Simulation summary

| Formula | Space group | Theory | E_f [eV/atom] |
|---|---|---|---|
| Mg2Cu3SbO6 | R-3c | MACE-MPA-0+D3(BJ) (machine-learned potential) | -1.7 |